We ran DFT (r2SCAN) on AmKO6RaW (F-43m, #216) and found that its average electron effective mass is 3.30 m_0.

We ran DFT (r2SCAN) on AgCrS4Zr (P2/m, #10) and found that its average electron effective mass is 0.61 m_0.

When Cs2PbSeTe (P21/m, #11) is calculated with r²SCAN+rVV10, the average electron effective mass is 0.46 m_0.

We ran r²SCAN+U on SmCrO4 (samarium chromate(V)) (I4122, #98) and found that its average electron effective mass is 4.10 m_0.

We ran DFT (r2SCAN) on CuGaMnSe3 (Cm, #8) and found that its average electron effective mass is 0.21 m_0.

We ran r²SCAN+U on FeMoO4 (ferrous molybdate) (C2, #5) and found that its average electron effective mass is 2.50 m_0.

We ran hybrid DFT (HSE06) on CrV2S4 (C2/m) and found that its average electron effective mass is 1.20 m_0.

When C5H4N2O2 (Pnma, #62) is calculated with r²SCAN+rVV10, the average electron effective mass is 2.10 m_0.

We ran r²SCAN+rVV10 on BBiSe4Sr (C2/m, #12) and found that its average electron effective mass is 0.55 m_0.

We ran DFT (r2SCAN) on alpha-cadmium metaphosphate and found that its average electron effective mass is 0.54 m_0.

When CaHfO6Y2 (R3, #146) is calculated with DFT (r2SCAN), the average electron effective mass is 0.61 m_0.

We ran DFT (r2SCAN) on B2HgO6Sr2 (C2/m, #12) and found that its average electron effective mass is 0.55 m_0.

We ran r²SCAN+U on Mg14O16VZn (Pmmm, #47) and found that its average electron effective mass is 0.39 m_0.

We ran r²SCAN+rVV10 on BiLuSe3 (R3m, #160) and found that its average electron effective mass is 0.35 m_0.

When wadsleyite-type zinc orthosilicate is calculated with DFT (r2SCAN), the average electron effective mass is 0.33 m_0.

We ran DFT (r2SCAN) on Nd4O11Re2 (P42/n, #86) and found that its average electron effective mass is 17.00 m_0.

When Ba6O18PtRu3Y2 (P3m1, #156) is calculated with DFT (r2SCAN), the average electron effective mass is 3.50 m_0.

When Li2Ni(CO3)2 (P21/c) is calculated with r²SCAN+U, the average electron effective mass is 24.00 m_0.

We ran r²SCAN+rVV10 on CeHICl (P63mc) and found that its average electron effective mass is 49.00 m_0.

We ran r²SCAN+rVV10 on C12H23PSe (P-1, #2) and found that its average electron effective mass is 1.90 m_0.

When Rb3MgCd2F9 (P-3m1) is calculated with DFT (r2SCAN), the average electron effective mass is 0.52 m_0.

When Br2Lu2Pb (R-3m, #166) is calculated with r²SCAN+rVV10, the average electron effective mass is 0.35 m_0.

When Ba2Lu2O5 (P4/mmm, #123) is calculated with DFT (r2SCAN), the average electron effective mass is 0.71 m_0.

We ran r²SCAN+U on Ba2CrNbO6 (P63/mmc, #194) and found that its average electron effective mass is 1.50 m_0.

We ran r²SCAN+rVV10 on Cl8H2KNp (P-1, #2) and found that its average electron effective mass is 32.00 m_0.

We ran r²SCAN+U on double perovskite CoO6Sr2Te and found that its average electron effective mass is 0.44 m_0.

When MnNp2S6Tl2 (C2/m, #12) is calculated with r²SCAN+rVV10, the average electron effective mass is 18.00 m_0.

When ZnAl2Se4 (zinc aluminum selenide) (P-42m, #111) is calculated with DFT (r2SCAN), the average electron effective mass is 0.22 m_0.

We ran DFT (r2SCAN) on RbB3O5 (C2/c) and found that its average electron effective mass is 0.58 m_0.

We ran DFT (r2SCAN) on SSe3Zn4 (P-43m, #215) and found that its average electron effective mass is 0.15 m_0.

We ran r²SCAN+rVV10 on CsGd2LiS4 (Cmcm, #63) and found that its average electron effective mass is 0.69 m_0.

When H6LaMgNa (P3, #143) is calculated with DFT (r2SCAN), the average electron effective mass is 1.60 m_0.